First-principles data

Q: What does PBEsol give for a neutral Br vacancy (next to 3 V) in a sheet of V<sub>2</sub>CdBr<sub>6</sub> (27-atom cell) (remark: not the ground state)?
A: The valence band maximum below the vacuum level is 4.44 eV.

Task: estimate the HSE06 result for BaGaAlTe<sub>4</sub>(100) surface (P4/nbm) (8.4 Å film).
Answer: E<sub>surf</sub> 0.18 J/m2

Q: What does PET-OMat-S (machine-learned potential) give for TaVIrCo<sub>2</sub> (Cmmm)?
A: The formation enthalpy is -0.28 eV per atom.

Q: What does HSE06 give for Pt at the Sn position in Sr<sub>2</sub>SnO<sub>4</sub> (P4<sub>2</sub>/ncm) (1 in 4)?
A: The a is 5.726 Å, the unit cell dimension c is 12.45 Å, the ⟨d<sub>NN</sub>⟩ (dopant site, 6-fold coordination) is 2.015 Å and the per-atom volume change ΔV/V<sub>0</sub> is -1.673 %.

Task: estimate the SevenNet-0 (machine-learned potential) result for a neutral Pt vacancy in Ti<sub>2</sub>Pt<sub>3</sub>Pd<sub>3</sub> (P6<sub>3</sub>/mmc) (48-atom cell, from the pure elements).
Answer: E<sub>form</sub> 1.67 eV

Task: estimate the WC result for WSTe (Pm).
Answer: direction-averaged hole mass m<sub>h</sub> (harmonic mean) 1.434 m_e

Q: What does r²SCAN give for Ge substituting for Ga in Ti3Pt2Ga (P4/mmm) (1 in 4)?
A: The average DOS within approximately ±0.4 eV of the Fermi level is 0.883 states/eV per atom.

Task: estimate the HSE06 result for Na<sub>3</sub>AuO<sub>2</sub>(100) surface (P4<sub>2</sub>/mnm) (4.8 Å film).
Answer: E<sub>surf</sub> 0.52 J/m2

Task: estimate the HSE06 result for La4PSe2S (I4/mmm).
Answer: bulk modulus 78 GPa

Task: estimate the r²SCAN result for the (11-20) surface of TaNbCN (P3m1) (4.5 Å film).
Answer: E<sub>surf</sub> 2.99 J/m2

Q: What does PBEsol give for Cl substituting for C in TaMo3C2N2 (P-6m2) (1 in 8)?
A: The average DOS within approximately ±0.4 eV of the Fermi level is 0.298 states/eV per atom.

Q: What does HSE06 give for RbScS<sub>2</sub>(11-20) surface (R-3m) (11.4 Å film)?
A: The valence band maximum below the vacuum level is 4.87 eV.

Q: What does HSE06 give for Zr3Ir2NiZnAl2 (Amm2)?
A: The calculated energy gap is 0.00 eV.

Task: estimate the HISS+SOC result for Ti<sub>3</sub>Nb<sub>3</sub>GeSi<sub>2</sub> (P-62m).
Answer: volume 15.7 Å^3/atom

Q: What does HSE06 give for the (11-20) surface of Sc2AsSe (R-3m) (5.7 Å film)?
A: The WF is 3.49 eV.

Q: What does PBEsol give for Ti<sub>3</sub>Ga (Pm-3m) (remark: doubtful)?
A: The average v<sub>F</sub> is 2.037 10⁵ m/s.

Q: What does LDA give for neutral interstitial F in Hf<sub>3</sub>S<sub>5</sub>Te (P31m) (27-atom cell, from the pure elements) (remark: doubtful: it includes the strain energy of another functional's geometry)?
A: The E<sub>form</sub> is -2.46 eV.

Task: estimate the revTPSS result for Sc<sub>4</sub>PAsBi<sub>2</sub> (P2/m).
Answer: average DOS within approximately ±0.4 eV of the Fermi level 0.329 states/eV per atom

Task: estimate the HISS result for As at the Ge position in Y<sub>5</sub>Ge<sub>3</sub>C (P6<sub>3</sub>/mcm) (1 in 12).
Answer: average DOS within approximately ±0.4 eV of the Fermi level 0.308 states/eV per atom

Task: estimate the r²SCAN result for Pb at the Al position (next to 5 Al, 4 Co and 1 Sc) in ScCo<sub>4</sub>Al<sub>8</sub> (Immm) (1 in 16).
Answer: average DOS within approximately ±0.4 eV of the Fermi level 0.636 states/eV per atom

Q: What does PBEsol+SOC give for Co<sub>2</sub>C (Pnnm)?
A: The average DOS within approximately ±0.4 eV of the Fermi level is 1.059 states/eV per atom.

Task: estimate the r²SCAN result for F at the O position (next to 2 Cr and 1 Ta) in ZrTaCr<sub>2</sub>O<sub>8</sub> (Cmmm) (1 in 16).
Answer: a 6.523 Å, length of lattice vector b 6.602 Å, unit cell dimension c 6.200 Å, ⟨d<sub>NN</sub>⟩ (dopant site, 3-fold coordination) 2.157 Å and per-atom volume change ΔV/V<sub>0</sub> 1.333 %

Task: estimate the LDA result for a (101) film of HfTiSi (about 10 Å thick (on the ordered crystal's own axes)).
Answer: WF 2.70 eV

Q: What does HISS+SOC give for SrTeO<sub>4</sub>(010) surface (P2/c) (12.1 Å film)?
A: The calculated energy gap is 4.82 eV.